With GGA-PBEsol, we obtain for Cu5Mg3 (C222) (-1% strain applied along the [001] axis) a density of states within about 0.2 eV of the Fermi energy of 0.310 states/eV per atom, a total energy per atom referenced to zero strain of 0.389 meV atom⁻¹ and a σ (uniaxial, tension positive) of -0.931 GPa.
With LDA, we obtain for Hg2SeTe (R3m) (+3% (10-10) biaxial strain) a volume per atom of 31.8 A^3/atom.
Calculations on cupric oxide (P6_3/mmc) (2.5 GPa) with r²SCAN (remark: doubtful) yield a density of states within about 0.4 eV of the Fermi energy of 0.850 states/eV per atom.
With RPBE, we obtain for MoHfSi2C4 (P3m1) (remark: doubtful) a density of states within about 0.2 eV of the Fermi energy of 0.252 states/eV per atom.